First-principles data

compound, symmetry, functional, result
InH3Br6, "R-3, no. 148", r2SCAN+rVV10, "band centre from the valence band top (filled shells, Br 4p) -1.34 eV"
Rb4YbI6, "R-3c, no. 167", r2SCAN+rVV10, "band centre from the valence band top (filled shells, I 5p) -4.23 eV"
Rb4Zr6BCl18, "C2/m, no. 12", r2SCAN+rVV10, "band centre from the valence band top (filled shells, Cl 3p) -4.19 eV"
RbInCrCl6, "C2, no. 5", r2SCAN+U+rVV10, "band centre from the valence band top (filled shells, Cr 3d) -1.93 eV; electrons per atom (filled shells, Cl 3p) 5.5; band centre from the valence band top (filled shells, Cl 3p) -3.66 eV"
RbBiCuBr6, "P1, no. 1", r2SCAN+U+rVV10, "band centre from the valence band top (filled shells, Cu 3d) -3.40 eV; electrons per atom (filled shells, Br 4p) 5.5; band centre from the valence band top (filled shells, Br 4p) -1.59 eV"
RbLiPbCl6, "P312, no. 149", r2SCAN+rVV10, "band centre from the valence band top (filled shells, Cl 3p) -0.93 eV"
LiAgPuBr6, "P-31c, no. 163", r2SCAN+U, "band centre from the valence band top (filled shells, Br 4p) -1.89 eV"
CaLaAgSe2S, "Cmcm, no. 63", r2SCAN+rVV10, "band centre from the valence band top (filled shells, Se 4p) -1.94 eV; electrons per atom (filled shells, S 3p) 5.0; band centre from the valence band top (filled shells, S 3p) -2.70 eV"